Relaxed structures from a DFT study of O on Sb's site at the Al core of the 30° Shockley partial in AlSb (F-43m)

They can include metastable forms and reference structures, such as a clean host or a free molecule. Learned potentials proposed many of the starting structures, and made any amorphous part.

The defect in the perfect supercell (Al288OSb287, charge -1), relaxed in r2SCAN:
576
Lattice="22.7057 -21.4071 0 22.7057 21.4071 0 0 0 17.4789" pbc="T T T"
Al 20.183 -14.277 -0.002
Sb 12.617 -11.598 -0.002
Sb 20.186 -11.6 0.001
Al 15.14 -10.704 0
Al 22.712 -10.706 0.003
Sb 15.137 -8.026 0.001
Sb 22.7 -8.029 0.012
Al 10.089 -7.131 -0.001
Al 17.662 -7.134 0.004
Al 25.223 -7.134 0.019
Sb 17.658 -4.457 0.003
Sb 25.226 -4.458 0.018
Al 12.611 -3.559 0
Al 20.184 -3.57 0.007
Al 27.754 -3.572 0.016
Sb 20.184 -0.894 0.002
Sb 27.748 -0.893 0.017
Al 22.709 -0.004 0.007
Al 30.27 0.001 0.018
Sb 22.709 2.673 -0.001
Sb 30.273 2.678 0.009
Al 25.233 3.565 0.004
Al 32.8 3.559 0.001
Sb 32.8 6.238 -0.001
Al 27.756 7.133 -0.001
Al 35.323 7.131 -0.002
Sb 30.184 -7.983 0.064
Sb 32.724 -4.393 0.064
Sb 33.95 -7.952 1.966
Al 34.052 -10.621 2.099
Al 36.501 -7.158 2.098
Sb 13.856 6.307 2.125
Sb 18.857 13.377 2.124
Al 21.442 -17.842 2.181
Sb 21.451 -15.164 2.182
Sb 29.019 -15.146 2.179
Al 16.4 -14.278 2.183
Al 23.976 -14.268 2.181
Sb 16.402 -11.599 2.185
Sb 23.984 -11.592 2.184
Sb 31.543 -11.564 2.167
Al 11.357 -10.703 2.184
Al 18.926 -10.706 2.187
Al 26.513 -10.696 2.18
Sb 11.353 -8.025 2.184
Sb 18.921 -8.028 2.192
Sb 26.465 -8.022 2.217
Al 13.878 -7.132 2.187
Al 21.446 -7.138 2.199
Sb 6.302 -4.453 2.18
Sb 13.873 -4.454 2.185
Sb 21.445 -4.462 2.195
Sb 36.555 -4.479 2.166
Sb 28.987 -4.443 2.226
Al 8.825 -3.556 2.181
Al 16.398 -3.562 2.188
Al 23.97 -3.571 2.204
Al 39.073 -3.586 2.173
Sb 1.251 -0.893 2.178
Sb 8.827 -0.877 2.179
Sb 16.397 -0.885 2.182
Sb 23.968 -0.894 2.196
Sb 31.522 -0.873 2.216
Sb 39.092 -0.907 2.178
Al 3.775 0.006 2.18
Al 11.349 0.023 2.178
Al 18.925 -0.001 2.187
Al 26.493 -0.004 2.203
Al 34.059 -0.027 2.179
Al 41.613 -0.011 2.18
Sb 3.784 2.683 2.181
Sb 11.35 2.703 2.172
Sb 18.924 2.674 2.178
Sb 26.493 2.673 2.192
Sb 34.061 2.656 2.182
Sb 41.625 2.668 2.181
Al 6.307 3.586 2.18
Al 13.865 3.619 2.155
Al 21.449 3.564 2.184
Al 29.016 3.565 2.197
Al 36.581 3.553 2.18
Sb 21.449 6.241 2.175
Sb 29.017 6.242 2.188
Sb 36.584 6.234 2.182
Al 16.398 7.137 2.162
Al 23.972 7.133 2.181
Al 31.541 7.131 2.185
Al 8.834 7.171 2.175
Sb 16.409 9.805 2.165
Sb 23.97 9.81 2.174
Sb 31.54 9.81 2.183
Al 18.921 10.704 2.161
Al 26.492 10.701 2.18
Sb 26.483 13.38 2.177
Al 21.394 14.266 2.152
Al 29.007 14.276 2.18
Sb 21.421 16.942 2.17
Al 23.947 17.837 2.175
Al 28.976 -7.115 2.255
Al 31.503 -3.543 2.255
Al 32.799 -7.138 4.288
Sb 15.126 2.704 4.343
Sb 17.66 6.242 4.348
Al 12.607 7.176 4.329
Sb 20.185 9.813 4.346
Sb 12.596 9.853 4.293
Al 15.127 10.71 4.331
Sb 15.092 13.382 4.292
Sb 22.677 13.381 4.34
Al 17.62 14.264 4.327
Sb 22.704 -18.732 4.367
Al 25.227 -17.834 4.367
Sb 17.664 -15.167 4.368
Sb 25.233 -15.159 4.369
Al 20.188 -14.273 4.369
Al 27.757 -14.261 4.367
Sb 12.619 -11.598 4.369
Sb 20.192 -11.596 4.371
Sb 27.761 -11.587 4.372
Al 15.142 -10.704 4.371
Al 22.72 -10.705 4.373
Al 30.285 -10.692 4.366
Sb 15.141 -8.026 4.374
Sb 22.704 -8.029 4.39
Sb 30.273 -8.018 4.407
Al 10.087 -7.131 4.368
Al 17.667 -7.134 4.381
Al 25.226 -7.137 4.409
Sb 10.086 -4.452 4.367
Sb 17.66 -4.456 4.375
Sb 25.224 -4.461 4.397
Sb 32.788 -4.463 4.406
Sb 40.347 -4.466 4.356
Al 5.034 -3.563 4.364
Al 12.609 -3.556 4.368
Al 20.188 -3.572 4.382
Al 27.745 -3.565 4.414
Al 35.313 -3.584 4.366
Sb 5.039 -0.887 4.365
Sb 12.608 -0.878 4.364
Sb 20.186 -0.896 4.374
Sb 27.75 -0.889 4.396
Sb 35.316 -0.905 4.37
Sb 42.88 -0.897 4.364
Al 7.562 0.012 4.365
Al 15.13 0.022 4.359
Al 22.712 -0.006 4.383
Al 30.275 0.001 4.408
Al 37.837 -0.011 4.366
Al 45.402 -0.001 4.365
Sb 7.567 2.688 4.365
Sb 22.711 2.671 4.371
Sb 30.276 2.676 4.388
Sb 37.843 2.667 4.368
Al 10.088 3.589 4.361
Al 17.659 3.569 4.358
Al 25.235 3.562 4.379
Al 32.804 3.554 4.372
Al 40.365 3.562 4.367
Sb 25.234 6.24 4.368
Sb 32.803 6.234 4.369
Sb 10.09 6.264 4.358
Al 20.182 7.137 4.353
Al 27.758 7.128 4.376
Al 35.325 7.129 4.369
Sb 27.756 9.807 4.366
Al 22.704 10.705 4.355
Al 30.277 10.702 4.367
Sb 30.269 13.381 4.366
Al 25.206 14.272 4.354
Sb 25.215 16.949 4.361
Al 20.163 17.833 4.36
Al 34.067 -10.682 6.505
Sb 34.037 -8.013 6.527
Al 36.564 -7.152 6.505
Al 39.088 -3.579 6.548
Sb 16.39 -0.878 6.547
Sb 11.348 2.691 6.547
Sb 18.921 2.672 6.543
Al 13.87 3.591 6.535
Sb 21.446 6.243 6.539
Sb 13.867 6.267 6.518
Al 16.395 7.14 6.527
Al 23.968 7.136 6.548
Al 8.834 7.155 6.549
Sb 16.397 9.813 6.512
Sb 23.971 9.813 6.539
Al 18.917 10.705 6.526
Al 26.491 10.706 6.546
Sb 18.897 13.38 6.517
Sb 26.474 13.383 6.542
Al 21.422 14.269 6.532
Al 29 14.275 6.548
Sb 21.43 16.945 6.545
Al 23.953 17.839 6.548
Al 21.443 -17.839 6.553
Sb 21.45 -15.162 6.555
Sb 29.017 -15.153 6.553
Al 16.404 -14.275 6.555
Al 23.974 -14.268 6.556
Sb 16.407 -11.596 6.556
Sb 23.98 -11.592 6.561
Sb 31.542 -11.58 6.554
Al 11.355 -10.706 6.554
Al 18.932 -10.704 6.559
Al 26.507 -10.7 6.566
Sb 11.349 -8.026 6.553
Sb 18.933 -8.026 6.568
Sb 26.512 -8.025 6.585
Al 13.873 -7.131 6.555
Al 21.464 -7.14 6.585
Al 29.044 -7.141 6.619
Sb 6.297 -4.455 6.55
Sb 13.87 -4.452 6.554
Sb 21.45 -4.463 6.571
Sb 29.02 -4.465 6.591
Sb 36.57 -4.472 6.553
Al 8.821 -3.56 6.552
Al 16.393 -3.557 6.555
Al 23.977 -3.576 6.587
Al 31.551 -3.597 6.618
Sb 1.254 -0.891 6.551
Sb 8.823 -0.883 6.551
Sb 23.973 -0.898 6.572
Sb 31.542 -0.915 6.584
Sb 39.098 -0.901 6.552
Al 3.777 0.005 6.551
Al 11.347 0.015 6.55
Al 18.92 -0.002 6.553
Al 26.5 -0.009 6.586
Al 34.062 -0.018 6.564
Al 41.618 -0.006 6.551
Sb 3.783 2.681 6.553
Sb 26.496 2.669 6.568
Sb 34.062 2.662 6.559
Sb 41.627 2.672 6.553
Al 29.024 3.548 6.582
Al 6.306 3.58 6.552
Al 21.445 3.567 6.55
Al 36.583 3.558 6.556
Sb 29.019 6.23 6.564
Sb 36.586 6.237 6.555
Al 31.541 7.126 6.557
Sb 31.538 9.806 6.553
Sb 22.706 -18.73 8.739
Al 25.229 -17.833 8.739
Sb 17.667 -15.166 8.741
Sb 25.236 -15.158 8.741
Al 20.191 -14.27 8.743
Al 27.76 -14.26 8.742
Sb 12.617 -11.602 8.739
Sb 20.197 -11.593 8.745
Sb 27.77 -11.587 8.749
Al 15.14 -10.706 8.74
Sb 15.134 -8.027 8.74
Al 10.085 -7.131 8.737
Al 17.657 -7.133 8.744
Sb 10.084 -4.453 8.737
Sb 17.655 -4.454 8.741
Sb 40.351 -4.467 8.733
Al 5.034 -3.563 8.737
Al 12.608 -3.557 8.739
Al 20.182 -3.569 8.749
Sb 5.039 -0.887 8.738
Sb 12.607 -0.879 8.738
Sb 20.18 -0.892 8.741
Sb 35.32 -0.914 8.748
Sb 42.881 -0.896 8.737
Al 7.562 0.011 8.738
Al 15.13 0.016 8.734
Al 22.706 -0.001 8.748
Al 37.837 -0.014 8.742
Al 45.403 0 8.737
Sb 7.567 2.687 8.738
Sb 15.129 2.694 8.725
Sb 22.706 2.675 8.737
Sb 37.844 2.665 8.741
Al 32.802 3.546 8.75
Al 10.089 3.588 8.735
Al 17.66 3.566 8.725
Al 25.23 3.567 8.745
Al 40.365 3.563 8.74
Sb 17.663 6.237 8.709
Sb 25.23 6.244 8.735
Sb 32.801 6.228 8.742
Sb 10.092 6.261 8.734
Al 20.184 7.136 8.722
Al 27.753 7.136 8.739
Al 35.323 7.125 8.741
Al 12.613 7.16 8.712
Sb 12.613 9.828 8.692
Sb 20.191 9.811 8.707
Sb 27.752 9.814 8.733
Al 15.136 10.705 8.694
Al 22.709 10.705 8.722
Al 30.276 10.704 8.735
Sb 15.122 13.375 8.692
Sb 22.687 13.381 8.723
Sb 30.267 13.382 8.733
Al 17.637 14.264 8.71
Al 25.212 14.273 8.73
Sb 25.215 16.95 8.736
Al 20.165 17.834 8.733
Al 22.726 -10.701 8.752
Al 30.299 -10.693 8.761
Sb 22.751 -8.025 8.768
Sb 30.324 -8.022 8.8
Al 32.88 -7.195 8.847
Al 25.297 -7.145 8.8
Sb 25.25 -4.468 8.771
Sb 32.809 -4.509 8.799
Al 27.783 -3.591 8.792
Al 35.319 -3.595 8.76
Sb 27.766 -0.912 8.77
Al 30.305 -0.063 8.799
Sb 30.288 2.63 8.765
Al 21.444 -17.839 10.925
Sb 21.456 -15.161 10.927
Sb 29.026 -15.145 10.927
Al 16.399 -14.28 10.926
Al 23.983 -14.263 10.93
Sb 16.401 -11.601 10.925
Sb 23.996 -11.586 10.935
Sb 31.572 -11.561 10.941
Al 11.354 -10.704 10.922
Al 18.925 -10.705 10.927
Al 26.527 -10.69 10.946
Al 34.087 -10.593 10.861
Sb 11.348 -8.026 10.922
Sb 18.923 -8.027 10.926
Al 36.487 -7.2 10.86
Al 13.872 -7.132 10.924
Al 21.45 -7.139 10.931
Sb 6.3 -4.453 10.921
Sb 13.87 -4.454 10.923
Sb 21.447 -4.462 10.932
Sb 36.562 -4.506 10.94
Al 8.823 -3.557 10.923
Al 16.394 -3.56 10.925
Al 23.974 -3.572 10.943
Al 39.069 -3.593 10.918
Sb 1.253 -0.891 10.924
Sb 8.825 -0.879 10.924
Sb 16.392 -0.882 10.92
Sb 23.968 -0.894 10.932
Sb 39.095 -0.912 10.926
Al 3.777 0.008 10.923
Al 11.347 0.021 10.924
Al 18.92 0.001 10.924
Al 26.495 -0.008 10.942
Al 34.059 -0.043 10.944
Al 41.614 -0.011 10.922
Sb 34.059 2.643 10.933
Sb 3.786 2.684 10.925
Sb 11.349 2.699 10.924
Sb 18.92 2.676 10.914
Sb 26.492 2.671 10.928
Sb 41.627 2.668 10.925
Al 36.579 3.546 10.929
Al 6.309 3.588 10.923
Al 13.871 3.594 10.914
Al 21.444 3.568 10.92
Al 29.017 3.561 10.928
Sb 21.446 6.244 10.909
Sb 29.015 6.24 10.921
Sb 36.583 6.228 10.926
Sb 13.873 6.27 10.904
Al 16.407 7.125 10.893
Al 23.968 7.137 10.917
Al 31.539 7.131 10.923
Al 8.841 7.179 10.919
Sb 16.43 9.79 10.856
Sb 23.968 9.814 10.911
Sb 31.537 9.809 10.921
Al 18.936 10.7 10.892
Al 26.49 10.706 10.918
Sb 18.897 13.374 10.903
Sb 26.48 13.383 10.916
Al 21.421 14.268 10.911
Al 29.005 14.276 10.919
Sb 21.424 16.944 10.922
Al 23.949 17.84 10.922
Sb 26.605 -8.018 10.988
Sb 29.047 -4.485 10.985
Sb 31.565 -1.006 10.987
Al 29.186 -7.155 11.072
Al 31.611 -3.727 11.071
Sb 33.973 -7.967 11.171
Sb 12.65 9.85 13.022
Al 15.18 10.674 13.031
Sb 15.114 13.334 13.021
Sb 22.708 -18.731 13.11
Al 25.233 -17.827 13.111
Sb 17.661 -15.176 13.11
Sb 25.25 -15.151 13.114
Al 20.183 -14.277 13.11
Al 27.776 -14.242 13.117
Sb 12.616 -11.599 13.107
Sb 20.188 -11.599 13.111
Sb 27.799 -11.572 13.127
Al 15.139 -10.704 13.109
Al 22.714 -10.705 13.113
Al 30.323 -10.641 13.142
Sb 15.136 -8.026 13.109
Sb 22.71 -8.029 13.112
Al 10.087 -7.131 13.107
Al 17.661 -7.134 13.111
Al 25.238 -7.14 13.115
Sb 10.086 -4.453 13.107
Sb 17.657 -4.456 13.11
Sb 25.234 -4.462 13.126
Sb 40.331 -4.481 13.106
Al 5.038 -3.558 13.107
Al 12.61 -3.558 13.109
Al 20.183 -3.569 13.114
Al 27.765 -3.58 13.149
Al 35.276 -3.637 13.141
Sb 5.044 -0.88 13.108
Sb 12.61 -0.881 13.107
Sb 20.182 -0.892 13.109
Sb 27.754 -0.9 13.125
Sb 35.313 -0.948 13.125
Sb 42.874 -0.903 13.108
Al 7.566 0.021 13.109
Al 15.133 0.014 13.105
Al 22.707 -0.002 13.115
Al 30.28 -0.011 13.114
Al 37.824 -0.038 13.115
Al 45.399 -0.001 13.11
Sb 37.839 2.646 13.113
Sb 7.573 2.7 13.109
Sb 15.133 2.691 13.098
Sb 22.707 2.675 13.106
Sb 30.276 2.668 13.109
Al 10.092 3.606 13.111
Al 17.662 3.569 13.1
Al 25.231 3.566 13.111
Al 32.8 3.556 13.11
Al 40.357 3.55 13.11
Sb 17.665 6.242 13.088
Sb 25.231 6.243 13.103
Sb 32.8 6.236 13.108
Sb 10.1 6.287 13.108
Al 20.187 7.135 13.095
Al 27.754 7.133 13.106
Al 35.322 7.13 13.108
Al 12.618 7.176 13.095
Sb 20.188 9.809 13.086
Sb 27.753 9.811 13.102
Al 22.707 10.704 13.097
Al 30.275 10.704 13.105
Sb 22.693 13.38 13.096
Sb 30.269 13.382 13.104
Al 17.625 14.256 13.094
Al 25.217 14.274 13.102
Sb 25.22 16.952 13.105
Al 20.151 17.827 13.109
Sb 30.534 -7.994 13.29
Sb 32.852 -4.719 13.29
Al 33.086 -7.341 14.492
O 34.642 -8.44 14.826
Al 34.313 -10.257 15.104
Al 36.245 -7.524 15.104
Al 21.425 -17.861 15.292
Sb 21.44 -15.18 15.294
Sb 29.092 -15.073 15.293
Al 16.4 -14.277 15.293
Al 23.966 -14.276 15.294
Sb 16.402 -11.598 15.294
Sb 23.972 -11.6 15.297
Sb 31.745 -11.372 15.285
Al 11.355 -10.704 15.292
Al 18.926 -10.705 15.295
Al 26.497 -10.699 15.295
Sb 11.351 -8.025 15.292
Sb 18.923 -8.027 15.296
Sb 26.464 -8.026 15.308
Al 28.991 -7.162 15.308
Al 13.875 -7.132 15.294
Al 21.45 -7.138 15.299
Sb 36.441 -4.732 15.284
Sb 6.302 -4.454 15.291
Sb 13.872 -4.454 15.293
Sb 21.444 -4.461 15.301
Sb 29.023 -4.47 15.326
Al 38.976 -3.712 15.288
Al 8.825 -3.558 15.292
Al 16.396 -3.561 15.295
Al 23.97 -3.572 15.307
Al 31.551 -3.543 15.308
Sb 39.047 -0.999 15.292
Sb 1.265 -0.88 15.291
Sb 8.828 -0.88 15.292
Sb 16.395 -0.884 15.291
Sb 23.968 -0.894 15.301
Sb 31.523 -0.874 15.306
Al 41.573 -0.059 15.291
Al 3.79 0.029 15.291
Al 11.35 0.017 15.291
Al 18.922 0 15.294
Al 26.494 -0.004 15.306
Al 34.054 -0.016 15.294
Sb 41.606 2.632 15.292
Sb 3.813 2.713 15.292
Sb 11.353 2.695 15.288
Sb 18.924 2.675 15.286
Sb 26.491 2.674 15.297
Sb 34.06 2.664 15.296
Al 6.34 3.64 15.291
Al 13.874 3.591 15.284
Al 21.448 3.566 15.291
Al 29.017 3.561 15.296
Al 36.58 3.557 15.293
Sb 21.448 6.242 15.282
Sb 29.016 6.24 15.292
Sb 36.584 6.236 15.293
Sb 13.88 6.269 15.27
Al 16.409 7.141 15.272
Al 23.971 7.134 15.288
Al 31.539 7.131 15.292
Al 8.921 7.306 15.29
Sb 16.404 9.81 15.259
Sb 23.97 9.811 15.283
Sb 31.538 9.81 15.29
Al 18.922 10.695 15.271
Al 26.492 10.704 15.288
Sb 18.903 13.37 15.269
Sb 26.483 13.381 15.287
Al 21.426 14.27 15.281
Al 29.007 14.275 15.29
Sb 21.433 16.947 15.286
Al 23.958 17.847 15.289
Al 32.648 -7.033 17.151
Al 12.6 7.245 17.407
Sb 12.599 9.954 17.352
Sb 14.999 13.347 17.351
Al 17.554 14.25 17.406
Sb 22.705 -18.734 17.475
Al 25.23 -17.83 17.474
Sb 17.66 -15.175 17.476
Sb 25.244 -15.154 17.474
Al 27.769 -14.244 17.469
Sb 27.79 -11.573 17.468
Al 30.316 -10.641 17.451
Sb 10.088 -4.453 17.477
Sb 40.325 -4.487 17.463
Al 5.038 -3.558 17.474
Al 35.274 -3.631 17.451
Sb 5.045 -0.879 17.475
Sb 12.611 -0.881 17.476
Sb 35.31 -0.94 17.467
Sb 42.871 -0.908 17.472
Al 7.567 0.024 17.474
Al 15.135 0.013 17.476
Al 37.823 -0.031 17.468
Al 45.396 -0.004 17.472
Sb 7.576 2.704 17.473
Sb 15.135 2.691 17.468
Sb 37.838 2.651 17.474
Al 10.096 3.61 17.466
Al 17.664 3.57 17.47
Al 40.358 3.552 17.475
Sb 17.665 6.243 17.46
Sb 25.232 6.242 17.475
Sb 10.103 6.294 17.465
Al 20.188 7.134 17.467
Sb 20.186 9.809 17.459
Sb 27.754 9.81 17.473
Al 15.155 10.692 17.464
Al 22.706 10.702 17.466
Al 30.277 10.704 17.476
Sb 22.693 13.379 17.465
Sb 30.271 13.382 17.475
Al 25.217 14.273 17.471
Sb 25.221 16.951 17.473
Al 20.148 17.822 17.464
